Calculated properties

At the HSE06 level, an O vacancy with added F near the interface of Al2O3 on 4H-SiC(0001) (0.8 Å into the amorphous Al2O3 from interface 1, the Si face, (0001), of 4H-SiC against Al2O3) (remark: one site in one model) shows a net spin moment of the cell at charge +1 of 0.00 μB, a shortest bond length of the F atom, to Si, charge state +1 of 1.716 Å and an IAO atomic charge of F for the defect in charge state +1 of -0.46 e.
At the r2SCAN+rVV10 level, (0001)-oriented wurtzite Al<sub>0.86</sub>Sc<sub>0.14</sub>N between shorted (111)-oriented nickel electrodes (single-domain ordered-alloy slab with 8 cation planes, minority cations forming zigzag chains, fcc nickel strained to fit the slab, atomically abrupt interfaces) (remark: not checked against measurements) shows a normal component of the electric field within the film (negative if directed against the polarisation) of 1.4 MV/cm.
At the r2SCAN-D4//ωB97X-D3(BJ) level, the gas-phase dissociative electron attachment e⁻ + SeMe(OtBu) → SeMe + OtBu⁻ (remark: not checked against measurements) shows a thermochemical threshold at 0 K of 0.43 eV.
According to RPBE, Cl diffusion along the Cu(111)/O-terminated α-quartz SiO<sub>2</sub>(0001) coincidence interface (commensurate 4:1 interface supercell, rotated 0°, SiO<sub>2</sub> strained 2.8%/2.8%) (remark: the same calculation in r2SCAN missed its lab check; an idealized interface) has an E<sub>seg</sub> relative to the most stable bulk Cu site (negative = bound) of -2.02 eV.
At the rev-vdW-DF2//r2SCAN+rVV10 level, HfCp(NMe2)3 adsorbed on hydroxylated wurtzite ZnO(0001), with 5.6 bridging OH per nm² (non-dissociative adsorption, θ = 0.92 nm⁻²) (remark: not checked against measurements; partly dissociated, with a bond stretched by over 18%; the slab has an unscreened polarization field; a bond of the surface opens) shows a binding energy to the surface (negative if bound) of -1.99 eV.
According to BEEF-vdW on rev-vdW-DF2 geometries, an ordered monolayer of the alkyne C6H10 (C-H* + R-C≡CH → C-CH=CHR*, R = butyl) on H-terminated diamond(111), with one H on each top C atom (packing density 4.56 molecules/nm², 1 per supercell) (remark: not checked against measurements) has a monolayer formation energy per molecule from the uncoated substrate and the vapor (negative values favorable) of -1.16 eV.
At the RPBE level, Ti-for-Al substitution at the CSL interface of RuAl(110) and TiN(111) (N-terminated) (areal solute density 1/1.64 nm⁻², commensurate 13:21 surface cells, θ = 11.3°, ε(TiN) = 1.7%, -1.2%) (remark: the same calculation in r2SCAN missed its lab check; an idealized interface, with no sites tried inside the TiN) shows an effect of solute on work of separation, per solute atom, Rice-Wang (positive = cohesion-enhancing, negative = embrittling), RuAl-side fracture surface carrying the solute of 0.71 eV.
At the HSE06 level, vanadium (V, which isn't a vacancy) on Si's site next to interstitial H in 4H-SiC [P63mc] (4H polytype, charge +1, spin 1/2, on the quasi-cubic site of Si, about C1 symmetry, nucleus: Si with 4 C at 1.85 to 1.95 Å and 1 V at 2.58 Å, 2.58 Å from the atom with the most spin) (remark: the isotropic part lacks core polarization) shows a ²⁹Si principal hyperfine coupling constant (smallest in magnitude) of -13.5 MHz, a ²⁹Si A-tensor principal component of second-largest magnitude of -14.5 MHz and a ²⁹Si HF tensor principal value A<sub>ii</sub> (largest in magnitude) of -15.6 MHz.
At the optB88-vdW//rev-vdW-DF2 level, CH3O adsorbed on Ir(111) precovered with 1.9 (Cp) per nm² (1.61 nm² cell) (remark: the same calculation in rev-vdW-DF2 missed its lab check on clean surfaces; the layer has a lower arrangement that the search missed; the clean surface's cell may differ in width) shows a coverage-induced change in adsorption energy from the clean surface (positive if weaker) of -0.08 eV.
According to r²SCAN, a Ga atom (bonded to 4 O; 3.47 Å from the defect) at an O vacancy (charge +2; the missing O was bonded to 4 In; nearest metals In at 1.8 Å, In at 2.3 Å, In at 2.5 Å, In at 2.8 Å and Ga at 3.5 Å) in amorphous indium gallium oxide with an atomic In:Ga ratio of 2:1 (remark: such values missed their lab check; a learned potential made the glass; includes a lasting rearrangement of the glass) has a ⁷¹Ga NMR quadrupolar coupling parameter C_Q of -10.2 MHz and an EFG tensor asymmetry of 0.83.
At the r2SCAN on r2SCAN+rVV10 geometries level, 2H-phase WSe<sub>2</sub> (P63/mmc) with 1% F-for-Se substitution (dopant concentration 3.2×10²⁰ cm⁻³) (bulk, supercell with neutral dopants, fixed undoped r2SCAN+rVV10 lattice, Wyckoff site symmetry m, spin-orbit coupling omitted) (remark: not checked against measurements; another form is close in energy, and other methods may prefer it; other states lie between the host-like edges) shows a theoretical doping-induced change in the separation of the host-like conduction and valence band edges of 0.003 eV.
At the HSE06 level, Ni on Zr's site in monoclinic ZrO2 [P21/c] (net spin 2 μB at charge 0 and 1 μB at charge -1) (remark: the same atoms are lower as another defect; the host also self-traps holes; from an extrapolated curve; such barriers missed their lab check, and real ones can be far lower) shows a classical hole trapping barrier from configuration-coordinate potential energy curves, defect charge -1 before capture of 0.01 eV and a hole capture barrier from Marcus theory (initial charge state -1) of 0.01 eV.
According to r2SCAN+rVV10, polar Pca2₁ Hf<sub>0.5</sub>Zr<sub>0.5</sub>O<sub>2</sub> containing Mg on 3.12% of cation sites together with compensating O-site vacancies on 1.56% of O sites (film orientation (001), biaxial strain +3%, one Zr<sub>16</sub>Hf<sub>15</sub>MgO<sub>63</sub> SQS, switching path: uniform, polar ↔ spacer layer swap) (remark: not checked against measurements) has a relative energy of the reversed state (initial state = 0, dopants not redistributed) of 7.3 meV per formula unit and a P<sub>sp</sub> (half the switching charge along c) of 37.2 μC/cm².
At the HSE06 level, S on O's site next to interstitial H in monoclinic HfO2 [P21/c] (charge 0, spin 1/2, on the O site with 3 Hf at a mean 2.08 Å, about C1 symmetry, nucleus: H with 1 S at 1.84 Å and 2 Hf at 1.98 to 2.36 Å, part of the defect and with the most spin) (remark: this charge is never the stable one) shows a ¹H HFC A<sub>xx</sub> (principal value of smallest magnitude) of 622 MHz, a ¹H A-tensor principal component of second-largest magnitude of 627 MHz and a largest-magnitude principal value of the ¹H hyperfine tensor of 649 MHz.
According to r²SCAN, an O atom (bonded to 4 In; 3.68 Å from the defect) at interstitial H (charge +1; as a hydroxyl; nearest metals Zn at 2.4 Å, Zn at 2.5 Å, Zn at 2.5 Å, In at 2.8 Å and Zn at 2.9 Å) in amorphous In-Zn oxide (In:Zn = 2:1) (remark: such values missed their lab check; a learned potential made the glass) has a ¹⁷O NMR quadrupolar coupling parameter C_Q of 2.65 MHz and an EFG tensor asymmetry of 0.46.
At the LAK on r2SCAN+rVV10 geometries level, 2H-phase MoS<sub>2</sub> (P63/mmc) with 1% Cl-for-S substitution (dopant concentration 3.7×10²⁰ cm⁻³) (bulk, supercell with neutral dopants, fixed undoped r2SCAN+rVV10 lattice, Wyckoff site symmetry m, spin-orbit coupling omitted) (remark: not checked against measurements; another form is close in energy, and other methods may prefer it) shows a total moment μ<sub>tot</sub> per dopant of 1 μB, a magnetisation projected onto the Cl atom of 0.07 μB and a magnetic moment μ<sub>NN</sub> on the neighbors of Cl of 0.96 μB.
At the r2SCAN+rVV10 level, Zn+Hf co-substituted rocksalt Al<sub>0.67</sub>Sc<sub>0.33</sub>N (cation-site fractions: 2.08% Zn, 2.08% Hf) (no applied stress, one SQS realization with cell contents Al<sub>30</sub>Sc<sub>16</sub>HfZnN<sub>48</sub>) shows an effective coordination number of Al of 5.8, an average first-shell bond length of Al of 2.074 Å, an effective coordination number of Sc of 5.9, an average first-shell bond length of Sc of 2.165 Å, an effective coordination number of Zn of 5.8 and an average first-shell bond length of Zn of 2.171 Å.
At the r²SCAN level, an In atom (bonded to 6 O; 3.80 Å from the defect) at an O vacancy (charge +2; the missing O was bonded to 1 In, 2 Ga and 1 Zn; nearest metals In at 2.0 Å, Ga at 2.3 Å, Zn at 2.4 Å, Ga at 2.4 Å and In at 2.7 Å) in a-In–Ga–Zn–O with cation ratio In:Ga:Zn = 1:3:2 (remark: not checked against measurements; a learned potential made the glass; includes a lasting rearrangement of the glass; without the cell's charged background, about 0.2 eV higher per unit of positive charge; with the core hole its sign may differ) shows an initial-state In 1s binding energy relative to the average for indium in the defect-free film of 0.07 eV and an initial-state In 1s core-level binding energy shift relative to the same atom in the defect-free structure of 0.20 eV.
According to DD-PBE0, H at an interstitial site in amorphous In-Hf-Zn oxide (In:Hf:Zn = 3:1:2 at. ratio) (realization no. 2 of the 145-atom cell) (remark: a learned potential made the glass; the activation energy is too high, to judge by measurements on In-Ga-Zn oxides) has a long-range diffusion barrier relative to the most stable site, q = +1 of 1.19 eV.
According to PBEsol on HSE06 geometries, Li<sub>Ga</sub> in monoclinic Ga<sub>2</sub>O<sub>3</sub> (charge -1, spin 1/2, on the Ga site with 4 O at a mean 1.84 Å, about Cs symmetry, nucleus: Ga with 4 O at 1.78 to 1.88 Å, 3.48 Å from the atom with the most spin, mean of 2 alike) (remark: the isotropic part lacks core polarization) has an isotropic hf interaction constant a of ⁶⁹Ga of -17.2 MHz and a ⁶⁹Ga anisotropic hyperfine parameter b (A∥ = a + 2b) of 0.12 MHz.
According to ωB97X-D3(BJ), an intermediate of the gas-phase protolysis MoO(NH2)2Cl2 + NH3 → MoO(NH2)3Cl + HCl (singlet, whose only reacting bonds are the old H-N and the new Mo-N) has a molybdenum–chlorine distance for the bond that the reaction cleaves of 3.77 Å, a molybdenum-chlorine bond order from Mayer analysis for the bond that the reaction breaks of 0.08, a hydrogen–nitrogen distance for the bond that the reaction cleaves of 1.04 Å, a hydrogen-nitrogen bond order from Mayer analysis for the bond that the reaction breaks of 0.90, a Mo–N distance (bond formed in the reaction) of 2.37 Å and a Mo-N Mayer bond order (bond formed by the reaction) of 0.46.
According to DD-PBE0 on HSE06 geometries, C on Al's site next to Si on Al's site in α-Al2O3 [R-3c] (charge -1, spin 1/2, about C1 symmetry, nucleus: O with 1 C at 1.41 Å and 2 Al at 1.83 to 2.10 Å, 1.41 Å from the atom with the most spin) has a ¹⁷O Fermi contact term of -19.4 MHz, an anisotropic ¹⁷O hyperfine coupling constant b (A∥ = a + 2b) of -14.5 MHz, a ¹⁷O quadrupole coupling constant of -8.27 MHz and a site spin magnetisation (Voronoi-cell integration) of 0.073 electrons.
At the HSE06-D3(BJ)//r2SCAN+rVV10 level, the etch step (*N)2(*NH)Si(NH2) + HF(g) → (*N)(*NH)SiF(NH2) + *NH (HF breaking the Si-N back bond (to *N), with a neighbouring group of the surface as the proton's relay) on a-Si<sub>3</sub>N<sub>4</sub> (NH<sub>2</sub> areal density = 4.3 nm⁻², NH areal density = 4.3 nm⁻²) (Si center with Si-N distances of 1.71, 1.71, 1.81 and 1.85 Å before reaction, 1.85 Å bond cleaved, 1.16 nm² simulation cell) (remark: its edge-sharing tetrahedra may be unusually reactive; one patch of a glass that a learned potential made; one site of one small amorphous model; the surface is metastable, as it has a lower form) shows a theoretical band gap of the thin slab with adsorbed products, including surface states of 4.52 eV.
At the LAK on r2SCAN geometries level, an O atom (bonded to 1 Ga and 2 Zn; 3.33 Å from the defect) at an O vacancy (charge 0; the missing O was bonded to 4 Zn; nearest metals Zn at 1.6 Å, Zn at 1.9 Å, Zn at 1.9 Å, Zn at 3.0 Å and In at 3.6 Å) in a-In–Ga–Zn–O with cation ratio In:Ga:Zn = 1:1:4 (remark: such values missed their lab check; a learned potential made the glass) shows a ¹⁷O NMR quadrupolar coupling parameter C_Q of 4.14 MHz.
According to optB88-vdW//rev-vdW-DF2, the reaction SiH4* → SiH3* + H* on Si-terminated NiSi2(111) precovered with 1.7 PF3 per nm² (1.15 nm² cell) (remark: not checked against measurements; an adsorbed state may be short-lived) has a reaction energy relative to isolated adsorbed species, without coadsorbate interactions of -0.78 eV.
According to r2SCAN molecular dynamics, the recoil ejection of MgF from the surface of (100) surface of MgO, initially bare, where 5.7 O per nm² are each replaced by 2 F (single trajectory, E<sub>recoil</sub> = 16.85 eV, MgF with its bridging ligands kicked collectively along the outward normal, 1 Mg–O + 3 Mg–F + 2 F–Mg bonds to the surface, Mg depth 0.16 Å below the top atom, cell area 1.41 nm², 0 K) has a rise in potential energy 50.87 fs into the simulation of 7.85 eV, a rise in potential energy 61.46 fs into the simulation of 8.74 eV, a rise in potential energy 73.65 fs into the simulation of 9.50 eV, a rise in potential energy 89.45 fs into the simulation of 9.90 eV, a rise in potential energy 108.72 fs into the simulation of 10.67 eV and a rise in potential energy 131.62 fs into the simulation of 11.61 eV.
At the r2SCAN with a full core hole level, an O atom (of a hydroxyl; neighbours In at 2.18 Å (which has 6 O), In at 2.35 Å (6 O), In at 2.36 Å (6 O); H at 0.974 Å; 0.97 Å from the defect) at interstitial H (charge +1; as a hydroxyl; nearest metals In at 2.7 Å, In at 2.8 Å, In at 2.9 Å, In at 2.9 Å and In at 3.0 Å) in a-In–Ga–Zn–O with cation ratio In:Ga:Zn = 2:3:1 (1 eV broadening, energies calibrated against the measured ZnO peak) (remark: such values missed their lab check; a learned potential made the glass) shows an oxygen K-edge photoabsorption onset (defined by σ reaching 0.25 Mb) of 533.45 eV, a center of gravity of the O K-edge absorption from 528 to 548 eV of 538.92 eV, an O K-edge NEXAFS peak position (1st of 3) of 536.5 eV, an O K-edge photoabsorption peak location (no. 2 of 3) of 538.7 eV and an O K-edge absorption peak energy (3rd of 3 peaks) of 541.9 eV.
According to RPBE//rev-vdW-DF2, the dissociation of adsorbed CH<sub>2</sub>CCH<sub>2</sub> into adsorbed CH<sub>2</sub>CCH and H on Pt(111) has a transition-state energy relative to the adsorbed reactant of 0.85 eV and an apparent activation energy relative to the gas-phase reactant of -0.44 eV.
According to r2SCAN with semicore states, a Ga atom (bonded to 6 O at 1.88 to 2.20 Å) in amorphous In-Ga oxide (In:Ga = 1:2) (defect-free, quenched sample 7) (remark: such values missed their lab check; a learned potential made the glass) has a ⁷¹Ga NMR quadrupolar coupling parameter C_Q of 15.2 MHz.
At the RPBE on rescaled r2SCAN geometries level, the W-H pair (W on Ru's site and interstitial H) in Ru [P63/mmc] (96-site supercell, 2.00 Å apart, sharing 4 host neighbours, H beside 5 Ru) (remark: not checked against measurements) shows a pair binding energy (positive when binding is favorable) of -0.020 eV.
At the r²SCAN level, Pt2 Si1 [I4/mmm] (sheared along [100] on (011), cell otherwise free to relax) (remark: this method missed its lab check; the crystal gives way abruptly) shows an ideal shear strength τ<sub>max</sub> (first peak of true stress vs. strain) of 8.91 GPa.
At the r2SCAN+rVV10 level, perovskite SrHfO3 with 1 Zn for Hf and 2 Ta for Hf in 8 formula units (lowest arrangement found, stress-free, space group P-1) (remark: not checked against measurements) shows an average bond length d<sub>av</sub> of Sr of 2.699 Å, a min. Sr bond length of 2.483 Å, an effective coordination number of Sr of 8.7, a maximum Sr displacement from the ideal position of 0.25 Å, an average bond length d<sub>av</sub> of Zn of 2.101 Å and a min. Zn bond length of 2.038 Å.